PdNiCuIn [I4̄m2, no. 119] was studied in DFT-PBEsol, where its direction-averaged ρλ equals 10.41 10⁻¹⁶ Ω m², its ρλ figure of merit for basal-plane transport equals 13.89 10⁻¹⁶ Ω m², its ρλ product along [001] equals 6.939 10⁻¹⁶ Ω m², its Hill-averaged Poisson ratio equals 0.355, its longitudinal sound speed in the polycrystalline material equals 4.774 km/s and its transverse elastic wave velocity in the polycrystal equals 2.263 km/s. HfMoNb₂Ge₂ [I4mm, no. 107] was studied in DFT-PBEsol, where its formation enthalpy equals -0.37 eV atom⁻¹. Within optB88-vdW, Al₂CS [I4̄2d, no. 122] is found to have an electron effective mass of 0.33 m0. In4As2NP [Cm] (+1% uniaxial strain along [001]) was studied in DFT-PBEsol, where its mean atomic volume equals 23.9 Å³/atom.